First-principles data

Crystal; Theory; Remark; Result
P4/mmm NbIr(101) on Fm-3m MgO(100); r2SCAN+rVV10 with HSE06 band edges; this method failed a lab check: a barrier's change between two metals on one substrate; "n-type SBH 2.66 eV; p-type SBH 4.03 eV"
CdSe (11-20) [P6_3mc] grown on GeSe (100) [Pnma]; r2SCAN+rVV10 with HSE06 band edges; -; "valence band lineup (CdSe measured from GeSe) -0.964 eV; conduction band lineup (CdSe measured from GeSe) -0.839 eV"